Calculated properties

## Ru5Ir (P-62m, #189)
r²SCAN results
resistivity times mean free path along worst axis: 6.30 ×10⁻¹⁶ Ω m²